[PBEsol] AgF (space group P63/mmc), (10-10) surface, 5.3 Å film: surface energy = 0.3 J/m2
[PBEsol] Hf₂MnIr (110) surface (space group P4/mmm), thickness t = 4.5 Å: magnetic moment = 0.5 μB/atom
[r2SCAN] NbVSb₄ (space group Cm), Ta substituting for Nb, 1 of 6 replaced: lattice constant a = 10.16 Å, lattice constant b = 3.646 Å, lattice constant c = 8.235 Å, mean distance from the doped site to its 9 nearest neighbours = 2.915 Å, change in volume per atom = -0.093 %
[r2SCAN+rVV10] Ba3Mg2 (space group P4/mmm), (101) surface, 16.8 Å film: surface energy = 0.6 J/m2
[BEEF-vdW] Sr₂Cu₃O₅ (space group Cmmm), Ca substituting for Sr, 1 of 8 replaced: density of states within about 0.4 eV of the Fermi level = 0.265 states/eV per atom
[LDA] In₃Ga₂Al₃As₈ (space group Cm): computed widest gap near the Fermi level = 0.286 eV, computed gap between filled and empty levels = 0.286 eV
[r2SCAN] Y4Ag3Zn (space group P4/mmm), Sn substituting for Zn, 1 in 4: lattice constant a = 3.610 Å, lattice constant c = 14.60 Å, mean distance from the doped site to its 8 nearest neighbours = 3.172 Å, change in volume per atom = 1.196 %
[PET-MAD-S 1.6 (machine-learned potential)] Pd₉GaSn₂ (space group P4/mmm): elastic constant C44 = 68.04 GPa, Poisson's ratio (Hill average) = 0.333
[PBEsol] Sn₂Ge₃Se₂Te₃ (space group R3m), neutral Ge vacancy (site 3 of 3), relative to the pure elements, supercell of 40 atoms: formation energy = 0.2 eV
[PBEsol] Ti₂VPd₈ (space group C2/m): volume = 15 Å³/atom
[r2SCAN+SOC] K₂VBr₆ (110) surface (space group C2/m), thickness t = 11.7 Å: ionization potential = 6.3 eV
[r2SCAN] RuCoCu₂Al₆ (112̄0) surface (space group P3m1), thickness t = 6.1 Å: mean distance to the nearest neighbour = 2.429 Å, distance between the film's outermost nuclei = 4.214 Å, shortest distance between two atoms = 2.312 Å
[r2SCAN+rVV10] MoPt₂SeS₄Te (space group P1) (remark: doubtful: the gap is so narrow that the bands may be inverted): electron effective mass = 0.29 m_e
[MACE-MPA-0+D3(BJ) (machine-learned potential)] CsRb3Ca2H8 (space group Amm2): shear modulus (Hill average) = 13.77 GPa, Young's modulus (Hill average) = 34.63 GPa, highest zone-centre vibration of the computed cell = 1329 cm⁻¹, energy of mixing from Cs2CaH4 and Rb2CaH4 in the I4/mmm structure = 2.515 meV/atom, Poisson's ratio (Hill average) = 0.258, longitudinal speed of sound in a polycrystal = 3.943 km/s
[PBEsol] Zr₄Co₃NiGe₄ (space group I4̄2m): density of states within about 0.4 eV of the Fermi level = 0.753 states/eV per atom, spin polarisation near the Fermi level = -1.24 %, largest spin moment on one atom = 0.198 μB, energy of mixing from ZrCoGe and ZrNiGe in the P4/nmm structure = 8.161 meV/atom
[PBEsol] Ir₂AuSi₂ (space group I4/mmm): lowest optical phonon at the zone centre (negative if imaginary) = 93.76 cm⁻¹
[HSE06] NaAgC₂ (110) surface (space group P4/mmm), thickness t = 7.9 Å: surface energy = 0.2 J/m2
[N12-SX] Sn3SeTe2 (space group P-3m1), (11-20) surface, 4.4 Å film: electron affinity = 3.3 eV
[HSE06] Hf₂TaNbGe₂ (100) surface (space group Immm), thickness t = 3.8 Å: density of states within about 0.2 eV of the Fermi level = 1.094 states/eV per atom
[TM] CaHfIr (100) surface (space group P4/nmm), thickness t = 4.5 Å: work function = 2.7 eV
[PBEsol] ScPdAu₄ (space group C2/m) (remark: without LO-TO splitting): highest zone-center phonon = 215 cm-1
[r2SCAN] BaNiO₂ (space group Cmcm), Ir substituting for Ni, 1 of 8 replaced: net spin moment of the cell = 1 μB, largest spin moment on one atom = 0.355 μB
[LDA] GaAlSb₂ (space group C222), neutral Sb vacancy (site 1 of 2), 24 atoms per supercell (remark: doubtful): net spin moment of the cell = 0.260 μB, largest spin moment on one atom = 0.021 μB
[PET-OMAD-S (machine-learned potential)] CaY2InN (space group P4/mmm): shear modulus (Hill average) = 57.90 GPa, Young's modulus (Hill average) = 139.1 GPa, elastic constant C11 = 153.4 GPa, elastic constant C12 = 53.87 GPa, elastic constant C13 = 40.48 GPa, elastic constant C33 = 128.0 GPa